Formula  System  Functional  Result
monoclinic (P21/c) HfO2 with Al on 6.25% of the cation sites, Gd on 6.25% of the cation sites and compensating vacancies on 3.12% of the O sites  stress-free, one quasi-random Hf28Al2Gd2O62 cell  r2SCAN+rVV10  mean Al charge state from Bader partitioning, positive for electron loss 2.59 e; mean Hf charge state from Bader partitioning, positive for electron loss 2.71 e; mean Gd charge state from Bader partitioning, positive for electron loss 2.21 e; mean O charge state from Bader partitioning, positive for electron loss -1.38 e
antipolar orthorhombic Hf0.5Zr0.5O2 (Pbca) with 6.25% of the cations replaced by Al and 3.12% of the anions by Cl  stress-free, one quasi-random Hf15Zr15Al2O62Cl2 cell  r2SCAN+rVV10  mean Al charge state from Bader partitioning, positive for electron loss 2.58 e; mean Hf charge state from Bader partitioning, positive for electron loss 2.72 e; mean Zr charge state from Bader partitioning, positive for electron loss 2.68 e; mean O charge state from Bader partitioning, positive for electron loss -1.36 e; mean Cl charge state from Bader partitioning, positive for electron loss -0.79 e
rock salt Al0.75Sc0.25N with As on 8.33% of the anion sites  stress-free, one quasi-random Al36Sc12N44As4 cell  r2SCAN+rVV10  mean Al charge state from Bader partitioning, positive for electron loss 2.49 e; mean Sc charge state from Bader partitioning, positive for electron loss 1.88 e; mean N charge state from Bader partitioning, positive for electron loss -2.36 e; mean As charge state from Bader partitioning, positive for electron loss -2.10 e
Ca/Si co-doped rocksalt Al0.67Sc0.33N with 2.08% Ca and 2.08% Si on the cation sites  stress-free, one quasi-random Al30Sc16SiCaN48 cell  r2SCAN+rVV10  mean Al charge state from Bader partitioning, positive for electron loss 2.52 e; mean Sc charge state from Bader partitioning, positive for electron loss 1.89 e; mean Ca charge state from Bader partitioning, positive for electron loss 1.36 e; mean Si charge state from Bader partitioning, positive for electron loss 3.09 e; mean N charge state from Bader partitioning, positive for electron loss -2.30 e